Within r²SCAN molecular dynamics, the recoil ejection of AlF from the surface of initially bare Al(110), then modified (added F: 2.2 per nm²) (kick along the outward normal to the group AlF as a whole, which has 7 Al-Al bonds to the surface and whose Al lies 1.67 Å below the highest atom, 0.90 nm² cell at 0 K) (remark: this method missed its lab check on differences between elements' cohesive energies; the threshold for a recoil of one of its atoms alone could be quite different) is found to have a threshold recoil energy of 2.48 eV and a ratio of the threshold recoil energy to the frozen-atom removal energy of 1.09. pyridine adsorbed on β-Si3N4(10-10) with 4.5 NH2 and 4.5 NH per nm² (coverage 0.76 per nm², intact) was studied in r²SCAN+rVV10, where its net Bader charge on the adsorbate equals 0.00 e and its vacuum level shift on adsorption equals 0.10 eV. the Ir(hfac)(CO)2* → Ir(CF3C(O)CC(CF3)O)(CO)2* + H* step on an iridium(111) surface precovered with 5.6 NH per nm² (1.61 nm² cell, hfac: hexafluoroacetylacetonate) was studied in RPBE//rev-vdW-DF2 (remark: the layer rearranges into a lower form than its reference; the layer has a lower arrangement that the search missed; the barrier may be too high, as the path starts above the reactants' lowest state; counts from the reactant's rearranged layer; the top may be too high, as its layer is in a higher form than the reactant's; the search may have missed a lower arrangement of the layer), where its activation barrier from the adsorbed reactant equals 2.75 eV. Within PBEsol on HSE06 geometries, Al on Hf's site next to Ta on Hf's site in HfO2 (Pca21) (charge +1, spin 1/2, about C1 symmetry, nucleus: O with 1 Al at 1.95 Å and 2 Hf at 2.33 to 2.46 Å, with the most spin) (remark: the electron may be partly the host's own) is found to have an isotropic ¹⁷O hyperfine coupling a of -26.0 MHz, an axial ¹⁷O hyperfine coupling b (A∥ = a + 2b) of -88.8 MHz, a quadrupole coupling eQVzz/h of ¹⁷O of -8.66 MHz and a net spin on the atom (in its Voronoi cell) of 0.593 electrons. Within HISS, a vacancy on the Si sublattice near the nitrided SiO2/4H-SiC interface on the polar faces (5.8 Å into the 4H-SiC from interface 1, the Si face, (0001), of 4H-SiC against nitrided SiO2, at a site bonded to 4 C) (remark: one site in one model; the defect moves or rebonds away from this site; the same calculation in HSE06 missed its lab check) is found to have an effective correlation energy U (charge -1) of 0.48 eV. Within r²SCAN+rVV10, an M-phase (P21/c) Hf0.5Zr0.5O2 (001) film with 6 layers of metal ions and vacuum on both sides (alternate Hf and Zr planes, 2×1 cell, no passivation, 2 Gd for Hf and 1 V_O per 53 Å² of cell area, dopants just beneath the outermost cation layer of the face with the lower vacuum level before doping) (remark: not checked against measurements; includes a lasting rearrangement of the host) is found to have a mean change on doping in the bond vectors of cation layer 1 (counted from the face with the higher vacuum level before doping) of 0.05 Å, a mean change on doping in the bond vectors of cation layer 2 (counted from the face with the higher vacuum level before doping) of 0.06 Å, a mean change on doping in the bond vectors of cation layer 3 (counted from the face with the higher vacuum level before doping) of 0.10 Å, a mean change on doping in the bond vectors of cation layer 4 (counted from the face with the higher vacuum level before doping) of 0.24 Å, a mean change on doping in the bond vectors of cation layer 5 (counted from the face with the higher vacuum level before doping) of 0.68 Å and a mean change on doping in the bond vectors of cation layer 6 (counted from the face with the higher vacuum level before doping) of 0.58 Å. Within PBEsol (partly with r²SCAN force constants) + T-matrix and Boltzmann transport, a Mn dopant on an In site in ZnInGaO4 (IGZO) (No. 160) (ordered structure, charge state +1, 3 unpaired electrons, free-carrier scattering neglected, defect concentration 1 × 10²⁰ cm⁻³) (remark: the same calculation in r2SCAN missed its lab check on dopants that give free carriers; the defect's scattering is probably a little low; leaves out scattering by the defect's spin or reorientation; the change in the bonds probably reaches beyond the atoms calculated; the real, disordered material conducts heat much less well) is found to have a mean phonon-defect scattering rate from the force-constant change alone (0.5 THz) of 0.010 ns⁻¹, a mean phonon-defect scattering rate from the force-constant change alone (1 THz) of 0.15 ns⁻¹, a mean phonon-defect scattering rate from the force-constant change alone (1.5 THz) of 0.83 ns⁻¹, a mean phonon-defect scattering rate from the force-constant change alone (2 THz) of 3.5 ns⁻¹, a mean phonon-defect scattering rate from the force-constant change alone (3 THz) of 28 ns⁻¹ and a mean phonon-defect scattering rate from the force-constant change alone (4 THz) of 43 ns⁻¹. Bi-doped 4H-SiC (P6₃mc, 0.781% of Si sites substituted, 3.8×10²⁰ cm⁻³) (periodic array of neutral dopants, site beside 4 C (quasi-cubic), at the undoped r2SCAN lattice, a competing form, moved to the site beside 4 C (hexagonal), site symmetry 3m) was studied in r2SCAN (remark: not checked against measurements), where its energy relative to the preferred form with site symmetry 3m equals 0.09 eV, its mean nearest-neighbor distance of Bi equals 2.146 Å, its shortest nearest-neighbor distance of Bi equals 2.144 Å, its longest nearest-neighbor distance of Bi equals 2.151 Å and its displacement of Bi from the lattice site equals 0.00 Å. Ge-substituted Pca2₁ Hf0.75Zr0.25O2, 3.12% of cation sites (cell and ions relaxed to zero stress, single Hf23Zr8GeO64 SQS cell, single-domain state, 1 along the long axis, 3 along P measured from the fluorite phase) was studied in LDA (remark: not checked against measurements), where its elastic constant C44 equals 91 GPa, its elastic constant C55 equals 92 GPa and its elastic constant C66 equals 133 GPa. Within r²SCAN+rVV10, a surface Ga atom (bonded to 3 As, and to N of the adsorbate; 0.4 Å below the adsorbate-free surface's top heavy atom) beside the adsorbed product of the step N2H4 → NHNH2* + H* (N2H4 dissociates at a bond to H) on clean (110)-oriented GaAs surface (coverage = 0.74/nm2) (remark: the product may have lower forms) is found to have a shortest bond length Ga-As of 2.41 Å, a longest bond length Ga-As of 2.49 Å and a bond length Ga-N (to the adsorbate) of 2.20 Å. initially bare Ru(10-10), after adsorbing 2.2 S per nm² (0.92 nm² cell) was studied in rev-vdW-DF2//r²SCAN+rVV10 (remark: r2SCAN+rVV10 missed its lab check on level shifts; r2SCAN+rVV10's magnetism here may be an artefact), where its work function equals 5.01 eV and its change in work function from the unmodified surface equals 0.00 eV. A Mg-vacancy complex in diamond (carbon) (spin-polarized, total moment 0 μB at charge state 0 and 1 μB at charge state -1, not the lowest-energy structure but a metastable one at charge state -1) was studied in r2SCAN (remark: may be a broken-symmetry spin state; such values missed their lab check), where its relaxation energy (charge 0, from the geometry of charge -1) equals 0.11 eV, its Huang Rhys factor (charge 0, from the geometry of charge -1) equals 1.3, its effective phonon energy (charge 0, along the 0/-1 configuration coordinate) equals 79 meV, its relaxation energy (charge -1, from the geometry of charge 0) equals 0.10 eV, its Huang Rhys factor (charge -1, from the geometry of charge 0) equals 1.2 and its effective phonon energy (charge -1, along the 0/-1 configuration coordinate) equals 79 meV.